First-principles data

Q: What does r2SCAN on HSE06 geometries give for the Ga(Si)-Al(Si) complex in diamond cubic Si (space group Fd-3m) (charge -1, spin 1/2, about C3v symmetry, nucleus: Si with 3 Si at 2.34 to 2.35 Å and 1 Al at 2.41 Å, 4.04 Å from the atom with the most spin, mean of 3 alike) (remark: the isotropic part lacks core polarization)?
A: The A_iso(²⁹Si) is -13.5 MHz and the silicon-29 dipolar hyperfine coupling constant (A∥ − A_iso)/2 is -2.67 MHz.